Task: estimate the r2SCAN+rVV10 with HSE06 band edges result for an arsenic vacancy in triclinic diarsenic triselenide (As2Se3) (P-1) (2i position, fractional coordinates 0.06, 0.13, 0.16) (remark: further charges may be stable; From another starting structure this defect rearranged the whole cell, so a lower form exists, its energies are upper limits, and its levels may be wrong).
Answer: (+1/0) charge transition level above the VBM 0.50 eV, (+1/0) charge transition level below the CBM 1.40 eV, (0/−1) charge transition level above the VBM 0.59 eV, (0/−1) charge transition level below the CBM 1.31 eV, (−1/−3) charge transition level above the VBM 1.69 eV and (−1/−3) charge transition level below the CBM 0.21 eV

Task: estimate the r²SCAN result for a random alloy of Sc0.25Y0.75B12 (Fm-3m).
Answer: volume 8.0 Å^3/atom

Task: estimate the r²SCAN result for rhombohedral ordered Hf0.5Ti0.5N (R-3m).
Answer: ΔHf -1.89 eV/atom

Task: estimate the HSE06 result for a tellurium dopant on an arsenic site in rhombohedral As2CaGa2 (R-3m).
Answer: (+1/0) charge transition level above the VBM 0.39 eV and (+1/0) charge transition level below the CBM 0.01 eV

Q: What does r2SCAN with HSE06 band edges give for a selenium vacancy in tetragonal Cd2OSe (I-42d) (remark: further charges may be stable)?
A: The (+2/+1) charge transition level above the VBM is 0.80 eV, the (+2/+1) charge transition level below the CBM is 0.03 eV, the (+1/0) charge transition level above the VBM is 0.83 eV and the (+1/0) charge transition level below the CBM is 0.01 eV.

Task: estimate the r2SCAN with HSE06 band edges result for a gallium-on-nitrogen antisite in monoclinic Ca3Ga2N4 (C2/c) (frac. coords [0.12, 0.33, 0.02], Wyckoff symbol 8f) (remark: further charges may be stable).
Answer: (0/−1) charge transition level above the VBM 1.77 eV, (0/−1) charge transition level below the CBM 1.41 eV, (−1/−2) charge transition level above the VBM 2.62 eV and (−1/−2) charge transition level below the CBM 0.56 eV

Task: estimate the RPA+ on HSE06's orbitals result for Ge migration by the vacancy mechanism in AlN (wurtzite, on Al's site, paired with a vacancy of Al, charge -2) (remark: this method missed its lab check).
Answer: activation energy for migration in the (0 0 1) plane 2.41 eV

Q: What does r²SCAN give for the (001) surface of tetragonal Ir2LaPSn (P4/nmm) (terminated by Sn over 2 Ir)?
A: The work function φ is 4.62 eV.

Task: estimate the HSE06 result for the (001) surface of CaCO3 (P-1) (ending in O over O and CaC, from the bulk band edges).
Answer: ionisation energy 7.45 eV

Q: What does r2SCAN+rVV10 with HSE06 band edges give for a nitrogen dopant on a selenium site in monoclinic diantimony triselenide (Sb2Se3) (C2/m) (4i, frac. coords. 0.12 0 0.96, growth conditions minimizing the defect's E_form)?
A: The defect formation energy ΔHD,q (q = 0, EF = EV) is 2.87 eV and the defect formation energy ΔHD,q (q = -1, EF = EV) is 2.87 eV.

Q: What does r²SCAN give for the (001) surface of tetragonal ordered ZnSn0.5Ge0.5N2 (I-4) (terminated by Zn (out of ZnSn) over 2 N and, on the other side, terminated by Sn (out of ZnSn) over 2 N)?
A: The surface energy averaged over both terminations is 2.72 J/m2 and the average tensile surface stress (τ11 + τ22)/2 is 0.9 N/m.

Task: estimate the HSE06 result for an aluminum dopant on a zinc site in monoclinic ordered ZnSiAs0.5P1.5 (C2).
Answer: (+1/0) charge transition level above the VBM 1.86 eV and (+1/0) charge transition level below the CBM 0.04 eV

Q: What does HSE06 give for the (100) surface of monoclinic Ba2Li3N4Nb (C2/c) (terminated by Li over Ba, from the bulk band edges)?
A: The EA is -0.39 eV.

Q: What does HSE06 give for an oxygen vacancy in trigonal ordered Mg0.125Cd0.875O (P3m1) (1b position, fractional coordinates 1/3, 2/3, 0.89) (remark: further charges may be stable)?
A: The (+2/0) charge transition level above the VBM is 1.10 eV and the (+2/0) charge transition level below the CBM is 0.36 eV.

Task: estimate the r²SCAN result for thortveitite-type scandium digermanate (C2/m).
Answer: ΔHf -2.76 eV/atom

Q: What does r²SCAN give for the (100) surface of orthorhombic B4Ta3Ti (Pmm2) (terminated by Ta2B2 over TiTaB2)?
A: The work function φ is 3.66 eV.

Task: estimate the r²SCAN result for interstitial lanthanum (La_i) diffusion in hexagonal moly disulfide (MoS2) (P63/mmc) (bulk 2H, +3 charge state) (remark: r2SCAN's barrier changed by -0.38 eV from the smaller supercell to the larger, so it may not be converged in the cell's size).
Answer: (0 0 1) in-plane migration barrier 1.73 eV

Task: estimate the r2SCAN with HSE06 band edges result for C on Ga's site in RuGa2 (Fddd) (in the growth that favours it most) (remark: further charges may be stable).
Answer: defect formation energy ΔHD,q (q = +1, EF = EV) 3.49 eV, defect formation energy ΔHD,q (q = 0, EF = EV) 3.70 eV and defect formation energy ΔHD,q (q = -1, EF = EV) 3.76 eV

Task: estimate the HSE06 result for Cl on O's site in CdSO4·H2O (P21/c) (site 4e at 0.28 0.1 0.23).
Answer: (+1/−1) charge transition level above the VBM 3.88 eV and (+1/−1) charge transition level below the CBM 1.75 eV

Task: estimate the r²SCAN result for the (110) surface of MnP4 (Cc) (ending in P over P and MnP).
Answer: work function φ 5.09 eV

Q: What does r²SCAN give for the (101) surface of tetragonal LaRh2SiZn (P4/nmm) (terminated by 2 La over RhZn)?
A: The work function φ is 2.24 eV.

Q: What does r2SCAN with HSE06 band edges give for a tantalum-on-calcium antisite in monoclinic CaO21P6Ta2 (C2/m) (in the growth regime where the defect forms most readily) (remark: further charges may be stable)?
A: The defect formation energy ΔHD,q (q = +3, EF = EV) is -9.29 eV and the defect formation energy ΔHD,q (q = +2, EF = EV) is -5.97 eV.

Q: What does r2SCAN+U give for the (110) surface of melilite-type Ba2CoGe2O7 (terminated by Ba over 2 O, from the bulk band edges)?
A: The EA is 1.05 eV.

Q: What does r2SCAN with HSE06 band edges give for O vacancy in Bi4Ta2O11 (P-1) (site 2i at 0.48 0.45 0.69) (remark: further charges may be stable)?
A: The PL FWHM (300 K, hole capture, initial charge 0) is 0.50 eV.